[r2SCAN] NpCo₂ (space group R3m): ΔHf = -0.1 eV/atom
[r²SCAN+U] InTaF₆ (space group R3̄): ΔHf = -3.1 eV/atom
[r2SCAN] LaAuZnGe (space group Cmcm): ΔHf = -0.7 eV/atom
[r²SCAN+rVV10] LaGdO₃ (space group P3m1): ΔHf = -3.7 eV/atom
[r2SCAN] Y2Au (space group Pnma): ΔHf = -0.7 eV/atom
[r²SCAN+U] Li₅Ni₂F₁₂ (space group P1): ΔHf = -2.5 eV/atom
[r2SCAN] Li₂TcCl₆ (space group P3̄1c): ΔHf = -1.5 eV/atom
[PBE] elpasolite Cs₂NaLaI₆: ΔHf = -1.5 eV/atom
[r²SCAN+rVV10] FeRu₄Si₃ (space group Im3̄m): ΔHf = -0.6 eV/atom
[r2SCAN] Mg₃BN₃ (space group P6₃/m): ΔHf = -1.0 eV/atom
[PBE] MnNiPd (space group Imm2): ΔHf = -0.1 eV/atom
[PBE] AuUSe (space group P4/nmm): ΔHf = -0.7 eV/atom